When sulfur at the oxygen position in α-trimanganese tetraoxide (1-in-16 replacement) is calculated with PBE (remark: not the ground state), the lattice constant a is 5.872 Å, the lattice constant c is 9.812 Å, the mean distance from the doped site to its 3 nearest neighbours is 2.302 Å and the change in volume per atom is 3.855 %.